Calculated properties

We ran PBE0-D3(BJ)//ωB97X-D3(BJ) on the gas-phase dissociative electron attachment e⁻ + SiH2(OEt) → SiH(OEt) + H⁻ (remark: not checked against measurements) and found that its minimum energy thermochemically required for the reaction at 0 K is 1.80 eV.

We ran transition-state theory on PBEsol with r2SCAN+rVV10's prefactor on one W adatom on W(110) with substitutional Si at x = 0.25 in the first atomic layer (remark: not checked against measurements; the added element's arrangement is assumed) and found that its jump rate per path along the easiest diffusion direction at 25 °C is 1.6e-11 s⁻¹, its jump rate per path along the easiest diffusion direction at 100 °C is 7.8e-07 s⁻¹, its jump rate per path along the easiest diffusion direction at 250 °C is 0.17 s⁻¹ and its jump rate per path along the easiest diffusion direction at 400 °C is 160 s⁻¹.

When a Pd$_{\mathrm{i}}$ center in monoclinic hafnium(IV) oxide [P2$_{1}$/c] is calculated with DFT (r2SCAN), the Q$_{Bader}$(Pd), q = +2 is 0.77 e, the Q$_{Bader}$(Pd), q = +1 is 0.45 e, the Q$_{Bader}$(Pd), q = 0 is 0.04 e and the Q$_{Bader}$(Pd), q = -2 is -0.68 e.

We ran LAK + Boltzmann transport with a constant mean free path on La$_{2}$Pd$_{2}$Pb [P4/mbm] (r2SCAN structure) (remark: the same calculation in r2SCAN missed its lab check; the mean Hall coefficient's sign depends on the scattering that is assumed) and found that its normal Hall coefficient at 295 K (low field along a, negative for n-type conduction) is 0.861 ×10⁻¹⁰ m³/C, its normal Hall coefficient at 295 K in a weak magnetic field parallel to c (negative for n-type conduction) is -1.73 ×10⁻¹⁰ m³/C and its ordinary Hall coefficient R$_{0}$ in the weak-field limit at 295 K, averaged over directions (negative for electron-like carriers) is -0.003 ×10⁻¹⁰ m³/C.

When polar orthorhombic (Pca21) ZrO2 with Sr on 3.12% of the cation sites and Ta on 6.25% of the cation sites (stress-free, one quasi-random Zr29Ta2SrO64 cell) is calculated with DFT (LDA) (remark: not checked against measurements), the a-axis lattice parameter is 5.219 Å, the b lattice parameter is 5.021 Å and the lattice constant c is 5.039 Å.

When acetylacetone (enol) adsorbed on amorphous SiO2 with 4.1 Si-CH3 per nm² (coverage 0.69 per nm², intact) is calculated with r2SCAN+rVV10 (remark: one small patch, and a learned potential made the glass; at best metastable, as a reacted form is lower in r2SCAN+rVV10), the shortest non-bonded adsorbate O to surface Si distance is 3.13 Å and the largest change in oxygen-hydrogen bond length on adsorption is -0.021 Å.

We ran rev-vdW-DF2 on adsorbed NH on the Mo–Si-terminated t-MoSi$_{2}$(110) surface (t = tetragonal) (remark: this method missed its lab check) and found that its formation energy (reference species: NH$_{3}$(g), H$_{2}$(g)) is -0.90 eV.

When an O atom (bonded to 2 In and 1 Ga; 2.33 Å from the defect) at an O vacancy (charge +2; the missing O was bonded to 2 In and 2 Zn; nearest metals In at 2.4 Å, Zn at 2.4 Å, Zn at 2.5 Å, In at 2.7 Å and Ga at 3.4 Å) in low-density amorphous InGaZnO$_{4}$ (5.24 g/cm³) is calculated with DFT (r2SCAN) (remark: such values missed their lab check; a learned potential made the glass), the nuclear quadrupole coupling constant C_Q of ¹⁷O is -4.69 MHz and the η (EFG) is 0.82.

When gaseous NiOCl⁻ (triplet, anion of: chlorooxonickel) is calculated with ωB97X-D3(BJ), the zero-point energy is 0.093 eV.

When dissociative electron attachment to gas-phase CHCl$_{3}$ yielding H⁻ and CCl$_{3}$ is calculated with B2GP-PLYP-D3(BJ)//ωB97X-D3(BJ) (remark: not checked against measurements), the minimum energy thermochemically required for the reaction at 0 K is 3.34 eV.

When CH$_{3}$CH$_{2}$CHCH$_{2}$* → CH$_{3}$CHCHCH$_{2}$* + H* on Ru(10$\bar{1}$1) is calculated with optB88-vdW//rev-vdW-DF2 (remark: not checked against measurements), the ΔE$_{rxn}$ (species adsorbed separately) is -0.49 eV.

When the aqueous equilibrium [Ga(OH)2(H2O)4]⁺ ⇌ [Ga(OH)3(H2O)2] + H2O + H⁺ is calculated with r2SCAN-D4/SMD//B3LYP-D4 with no outer waters and a literature proton hydration energy (remark: the same calculation in ωB97M-V/SMD missed its lab check; the method's mean absolute error on like measurements is 4.0 log units), the acid dissociation constant (pKa) at 25 °C is 1.6.

We ran r2SCAN-D4//ωB97X-D3(BJ) on the electron-induced dipolar dissociation of gaseous SiH$_{3}$(SH) into SiH$_{3}$⁺ and SH⁻ (remark: not checked against measurements) and found that its minimum energy thermochemically required for the reaction at 0 K is 9.69 eV.

We ran ωB97X-D3(BJ) on gaseous InH2(tBu) (name: (tert-butyl)dihydridoindium) and found that its zero-point energy is 3.605 eV.

We ran PBE0-D3(BJ) on the gas-phase reaction AsCl2(OtBu) → AsCl2 + OtBu (remark: not checked against measurements) and found that its bond dissociation energy at 298 K (as an enthalpy) is 288.8 kJ/mol and its entropy change of the reaction at 298 K and 1 bar is 186 J/(mol K).

We ran RPBE//r2SCAN+rVV10 on the etch step *MoOCl3 + *Cl → MoOCl4(g) (the Mo is an adatom, and takes Cl from the terrace) on (110) surface of molybdenum carrying 3.6 Cl per nm² on the terrace (1.12 nm² cell) (remark: not checked against measurements) and found that its negative of the adsorption energy of the gaseous product in its most stable adsorbed form found is 3.69 eV.

When an O vacancy in amorphous Ga-Zn oxide (Ga:Zn = 1:5) (150-atom sample no. 7, Fermi level at the conduction band minimum, against ½O2) is calculated with DFT (r2SCAN) (remark: a learned potential made the glass; not checked against measurements; corrected for the glass's own relaxation), the minimum formation energy among the sites for charge +2 is 2.24 eV.

When an O atom (bonded to 2 In and 1 Ga; to 3 In and 1 Ga without the defect; 2.94 Å from the defect) at an O vacancy (charge +2; the missing O was bonded to 3 In and 1 Ga; nearest metals Ga at 2.1 Å, In at 2.4 Å, In at 2.6 Å, Ga at 3.2 Å and In at 3.3 Å) in amorphous In-Ga oxide (In:Ga = 2:1) is calculated with DFT (r2SCAN) (remark: not checked against measurements; a learned potential made the glass; without the cell's charged background, about 0.2 eV higher per unit of positive charge; with the core hole its sign may differ), the initial-state oxygen 1s core-electron binding energy minus its mean value in the film without defects is -0.30 eV and the initial-state chemical shift of the O 1s XPS binding energy from the same atom's defect-free value is -0.21 eV.

We ran rev-vdW-DF2 on the band of the symmetric Si-Cl stretch of Cl bonded to Si (mixed with the Si-Si stretch of SiH bonded to two Cl and Si; one mode per cell) at the reacting site after the step SiH2Cl2(g) → SiHCl2* + H* (at the two atoms of one dimer (bare Si and bare Si)) on clean Si0.5Ge0.5(001)-2×1 (2.5 nm² cell) (remark: the product may have lower forms) and found that its vibrational frequency in the harmonic approximation is 510 1/cm.

We ran CCSD(T)//ωB97X-D3(BJ) on the gas-phase dissociation ZrCpH → ZrCp + H (remark: not checked against measurements; a ground state's spin is unsure) and found that its BDE at 0 K is 3.27 eV.

We ran scalar-relativistic CCSD(T) on a free pair of neutral sulfur and cobalt atoms (lowest electronic state found, spin-unrestricted) (remark: unlike r2SCAN's) and found that its N↑ − N↓ at 1.3 Å separation is 1.

When the recoil ejection of F from the surface of Si(100)-(2×1), with one F on each dimer atom (kick along the outward normal to the F atom, which has 1 F-Si bond to the surface and is outermost, 1.18 nm² cell at 0 K) is calculated with DFT (r2SCAN) (remark: on a coarse k-mesh that may miss the band edges), the theoretical VBM–CBM gap of the slab before the recoil kick is 1.44 eV.

When an O atom (bonded to 2 In and 1 Ga at 1.89 to 2.19 Å) in amorphous In-Ga oxide (In:Ga = 1:1) (defect-free, quenched sample 1) is calculated with HSE06 on r2SCAN geometries (remark: such values missed their lab check; a learned potential made the glass), the nuclear quadrupole coupling constant C_Q of ¹⁷O is 5.34 MHz.

When a Zn atom (bonded to 4 O at 1.92 to 2.11 Å) in amorphous indium gallium zinc oxide with an atomic ratio of In:Ga:Zn = 1:3:2 (defect-free, quenched sample 2) is calculated with LAK on r2SCAN geometries (remark: such values missed their lab check; a learned potential made the glass), the zinc-67 quadrupolar coupling C_Q is 27.9 MHz.

We ran rev-vdW-DF2 on CH$_{3}$CH* → CH$_{2}$CH* + H* on Ir(111) (remark: not checked against measurements) and found that its ΔE$_{rxn}$ (species adsorbed separately) is -0.32 eV.

When a P$_{\mathrm{Ge}}$ center in Ge (germanium) (in its lowest form at each charge) is calculated with hybrid DFT (HSE06), the isotropic elastic dipole in charge state +1 with the Fermi level at the VBM (positive for lattice expansion) is -1.6 eV.

When a shorted capacitor of polar (Pca21) Hf0.5Zr0.5O2 (001) between Mo(110) electrodes (8 cation planes thick, ordered alloy, bcc Mo strained to fit the film, abrupt single-domain model, polarization counted from cubic fluorite, with 1/6 O removed for each outermost cation at its top interface, polarized toward the top interface) is calculated with TASK on r2SCAN+rVV10 geometries (remark: not checked against measurements), the internal electric field along the film normal (positive along the polarization) is -0.8 MV/cm.

We ran DFT (r2SCAN) on O$_{\mathrm{N}}$-V$_{\mathrm{B}}$ in zinc-blende boron nitride (charge -2, atom: O with 3 B at 1.52 Å, part of the defect) and found that its ground-state partial charge on oxygen from Bader analysis is -1.59 e.

When a Zn atom (bonded to 5 O; 3.65 Å from the defect) at an O vacancy (charge 0; the missing O was bonded to 2 In and 2 Zn; nearest metals Zn at 1.7 Å, In at 1.8 Å, In at 2.1 Å, Zn at 2.9 Å and Zn at 3.5 Å) in non-crystalline In-Zn oxide of metal composition In:Zn = 1:2 is calculated with HSE06 on r2SCAN geometries (remark: such values missed their lab check; a learned potential made the glass; it may ionize in a larger cell), the zinc-67 quadrupolar coupling C_Q is -16.5 MHz.

We ran ωB97M-V//PBE0-D3(BJ) on the gas-phase reaction MoCp(CO)2(NO) → Mo(CO)2(NO) + Cp (remark: not checked against measurements; unsure, as CCSD(T) disagrees) and found that its enthalpy change for the reaction at 298 K is 503.0 kJ/mol.

We ran RPBE//rev-vdW-DF2 on the reaction Rh(cod)(Cp)* → Rh(cyclo[CH2CH2CHCHCH2CHCHCH])(Cp)* + H* on Rh(111) precovered with 3.8 NH per nm² (1.57 nm² cell, cod: 1,5-cyclooctadiene) (remark: any barrier to entering the layer is left out) and found that its apparent activation barrier, referenced to the gas-phase reactant is 1.42 eV.

When dissociative electron attachment to gas-phase VCl$_{3}$(SH) yielding Cl⁻ and VCl$_{2}$(SH) is calculated with ωB97M-V//ωB97X-D3(BJ) (remark: not checked against measurements; unsure, as CCSD(T) disagrees), the minimum energy thermochemically required for the reaction at 0 K is -0.60 eV.